r2SCAN+rVV10 gives the (10-14) surface of Cd3ZnO4 (space group R32) an ionization potential (semilocal DFT) of 5.80 eV and a semi-local DFT electron affinity (EA) of 5.25 eV.

r2SCAN+rVV10 gives a (0 0 1) slab of Ge4Se7F2 (space group C2, no. 5) an ionization potential (semilocal DFT) of 7.37 eV and a semi-local DFT electron affinity (EA) of 5.93 eV.

r2SCAN+rVV10 gives a (10-14) slab of TlYS2 (space group R-3m, no. 166) an ionization potential (semilocal DFT) of 4.35 eV and a semi-local DFT electron affinity (EA) of 2.62 eV.

r2SCAN+rVV10 predicts that the (101) surface of KPb5ScO12 (space group C2/m) has an ionization potential (semilocal DFT) of 6.76 eV and a semi-local DFT electron affinity (EA) of 5.58 eV.

r2SCAN+rVV10 predicts that the (110) surface of CuF2 (space group Pnnm) has an ionization potential (semilocal DFT) of 7.12 eV and a semi-local DFT electron affinity (EA) of 6.35 eV.

r2SCAN+rVV10 gives a (0 0 1) slab of Ba2CaBeO4 (space group P21/c, no. 14) (remark: about 1.5 eV more on a face of like energy) an ionization potential (semilocal DFT) of 2.05 eV and a semi-local DFT electron affinity (EA) of -1.50 eV.

r2SCAN+rVV10 predicts that a (01-12) slab of Li6PbZnF12 (space group R-3, no. 148) has an ionization potential (semilocal DFT) of 7.88 eV and a semi-local DFT electron affinity (EA) of 5.15 eV.

r2SCAN+rVV10 gives the (001) surface of SrTeO3 (space group P21/c) an ionization potential (semilocal DFT) of 5.40 eV and a semi-local DFT electron affinity (EA) of 1.35 eV.

r2SCAN+rVV10 gives a (11-22) slab of TlGeAsO6 (space group P312, no. 149) (remark: about 0.8 eV more on a face of like energy) an ionization potential (semilocal DFT) of 7.58 eV and a semi-local DFT electron affinity (EA) of 6.19 eV.

r2SCAN+rVV10 gives the (001) surface of Na6Nb5SbF36 (space group P1) (remark: from the mean of two unlike faces) an ionization potential (semilocal DFT) of 10.98 eV and a semi-local DFT electron affinity (EA) of 4.95 eV.

r2SCAN+rVV10 predicts that the (100) surface of Ta2Mo2O11 (space group C2/m) has an ionization potential (semilocal DFT) of 8.27 eV and a semi-local DFT electron affinity (EA) of 6.70 eV.

r2SCAN predicts that a (0 1 0) slab of Rb2SnF4 (space group Pnma, no. 62) has an ionization potential (semilocal DFT) of 4.17 eV and a semi-local DFT electron affinity (EA) of 1.84 eV.

r2SCAN+rVV10 predicts that a (1 0 0) slab of Ac4Ga2AsN5 (space group C2/c, no. 15) (remark: about 0.6 eV more on a face of like energy) has an ionization potential (semilocal DFT) of 2.79 eV and a semi-local DFT electron affinity (EA) of 1.63 eV.

r2SCAN predicts that the (010) surface of SrNb2O6 (space group Pbcn) (against: SiC) has an ionization potential (semilocal DFT) of 7.64 eV and a semi-local DFT electron affinity (EA) of 3.26 eV.

r2SCAN+rVV10 gives a (1 3 0) slab of Ba4LaAsS4 (space group I4/m, no. 87) an ionization potential (semilocal DFT) of 3.52 eV and a semi-local DFT electron affinity (EA) of 2.52 eV.

r2SCAN+rVV10 predicts that the (010) surface of K2AlAsS (space group Pbam) has an ionization potential (semilocal DFT) of 2.90 eV and a semi-local DFT electron affinity (EA) of 0.62 eV.

r2SCAN+rVV10 predicts that a (1 1 0) slab of chalcopyrite magnesium silicon arsenide (against: water) has an ionization potential (semilocal DFT) of 5.33 eV and a semi-local DFT electron affinity (EA) of 3.89 eV.

r2SCAN+rVV10 gives the (001) surface of Na2SeS4 (space group P21/c) an ionization potential (semilocal DFT) of 5.25 eV and a semi-local DFT electron affinity (EA) of 3.82 eV.

r2SCAN gives a (0 1 0) slab of CaLa2ZrO6 (space group P21/c, no. 14) (against: GaAs) (remark: about 0.3 eV less on a face of like energy) an ionization potential (semilocal DFT) of 5.96 eV and a semi-local DFT electron affinity (EA) of 1.14 eV.

r2SCAN+rVV10 gives a (0 0 1) slab of RbBa3Hf3O8F3 (space group P4/nmm, no. 129) (against: CdTe) an ionization potential (semilocal DFT) of 3.58 eV and a semi-local DFT electron affinity (EA) of -0.44 eV.

r2SCAN+rVV10 predicts that the (001) surface of Zn9Se8Cl2 (space group P-4m2) has an ionization potential (semilocal DFT) of 6.60 eV and a semi-local DFT electron affinity (EA) of 4.57 eV.

r2SCAN+rVV10 predicts that the (001) surface of Cs3K3Ba4Ta2O12 (space group C2/m) has an ionization potential (semilocal DFT) of 1.76 eV and a semi-local DFT electron affinity (EA) of -1.21 eV.

r2SCAN+rVV10 predicts that the (100) surface of Li4Zn2GaSbS8 (space group C2) has an ionization potential (semilocal DFT) of 6.76 eV and a semi-local DFT electron affinity (EA) of 5.04 eV.

r2SCAN predicts that a (1 0 0) slab of Ba4Sr3O2(O2)5 (space group C2/c, no. 15) has an ionization potential (semilocal DFT) of 1.93 eV and a semi-local DFT electron affinity (EA) of -0.77 eV.

r2SCAN+rVV10 predicts that a (0 0 1) slab of LiY2I3 (space group I4/mmm, no. 139) (against: water) has an ionization potential (semilocal DFT) of 3.98 eV and a semi-local DFT electron affinity (EA) of 3.27 eV.

r2SCAN+rVV10 gives a (0 0 1) slab of InNbMoO7 (space group P21/m, no. 11) an ionization potential (semilocal DFT) of 8.51 eV and a semi-local DFT electron affinity (EA) of 6.89 eV.

r2SCAN+rVV10 gives a (1 0 0) slab of GeWO4 (space group C2/m, no. 12) (against: TiO2) an ionization potential (semilocal DFT) of 4.19 eV and a semi-local DFT electron affinity (EA) of 3.97 eV.

r2SCAN predicts that a (2 0 1) slab of LiVMoO6 (space group P2/m, no. 10) (remark: about 1.4 eV less on a face of like energy; the crystal distorts in a learned potential) has an ionization potential (semilocal DFT) of 8.44 eV and a semi-local DFT electron affinity (EA) of 5.84 eV.

r2SCAN+rVV10 gives a (0001) slab of Ga8RhO12F3 (space group P-3, no. 147) an ionization potential (semilocal DFT) of 7.87 eV and a semi-local DFT electron affinity (EA) of 5.85 eV.

r2SCAN predicts that a (1 0 0) slab of InPS4 (space group I-4, no. 82) has an ionization potential (semilocal DFT) of 6.69 eV and a semi-local DFT electron affinity (EA) of 3.83 eV.

r2SCAN gives the (100) surface of monoclinic LaTaO4 (space group P21/c) (atoms: as cut) an ionization potential (semilocal DFT) of 5.17 eV and a semi-local DFT electron affinity (EA) of 1.21 eV.

r2SCAN predicts that the (100) surface of Hf5O9S (space group P21/c) has an ionization potential (semilocal DFT) of 7.11 eV and a semi-local DFT electron affinity (EA) of 4.44 eV.